Computed values

MoRu3 (space group P63/mmc) was studied in r2SCAN+D3(BJ), where its V/N equals 13.8 Å³/atom.
trigonal Be1 Se1 Te1 Zn1 (space group #156) (under biaxial strain of -0.75% in the (0001) plane) was studied in PBE, where its total (electronic + ionic) dielectric constant equals 9.4.
tetragonal Co2 Ni3 Si10 (space group #139) was studied in PET-OMat-S (machine-learned potential), where its bulk modulus B0 equals 148 GPa.
Within PBE, YNbO4 (space group P21/c) (+2.4% uniaxial strain along [001]) is found to have a strain energy of 3.464 meV atom⁻¹ and a uniaxial stress σ (positive in tension) of 3.602 GPa.